According to RPBE//rev-vdW-DF2, CH3NH on the mixed hafnium/nitrogen-terminated HfN (100) surface (remark: the same calculation in rev-vdW-DF2 missed its lab check; the program warned about an electronic state) has a formation energy referenced to gas-phase CH4, NH3 and H2 of 0.57 eV. According to optB86b-vdW, a bilayer of α-In2Se3-type Ga2S3 (fourfold side down) in AbBcA BaAcB stacking (sites lettered from the bottom, anions in capitals) (remark: not checked against measurements) has a VBM relative to the vacuum level above of -6.928 eV and a conduction band edge Ec relative to the vacuum level on the upper side of -6.549 eV.